Computed values

Within r²SCAN+rVV10, a gain peak (mostly the antisymmetric N-H stretch of NH2 bonded to N and Ru) in the infrared difference spectrum (after less before, reacting groups only, field normal to the surface, 20 cm-1 line width) of the step O-Ru(EtCp)* + N2H4 → O-Ru(NHNH2)* + EtCpH (earlier: Ru(EtCp)(dmpd) binds at O-H and loses dmpd as Hdmpd; dmpd = 2,4-dimethylpentadienyl) on hydroxylated α-cristobalite SiO2(101) (single silanols, 4.9 OH/nm²) (1.6 nm² cell) (remark: not checked against measurements; the product may have lower forms) is found to have an integrated absorption intensity A gained per cell, as for one IR line of equal height of 12 km/mol.

Within r²SCAN+rVV10, a gain peak (mostly the scissor of BH2 bonded to Ge) in the infrared difference spectrum (after less before, reacting groups only, field normal to the surface, 20 cm-1 line width) of the step BH3(g) → BH2* + H* (at two bonded surface atoms (bare Ge and bare Ge)) on otherwise H-terminated Si(110) (1.3 nm² cell) (remark: not checked against measurements; the product may have lower forms) is found to have an integrated absorption intensity A gained per cell, as for one IR line of equal height of 15 km/mol.